Calculated properties

Q: What does DFT-PBEsol give for ordered Mg0.25Cd0.5Zn0.25S (space group P3m1, no. 156) (P3m1-ordered, unlike-pair fraction 30%)?
A: The average volume per atom is 22.7 Å^3/atom.

Q: What does Stillinger-Weber (force field) give for ordered Hg0.5Zn0.5S0.5Se0.5 (space group P3m1, no. 156) ((0001) in-plane biaxial strain of -1.5%)?
A: The average volume per atom is 23.4 Å^3/atom.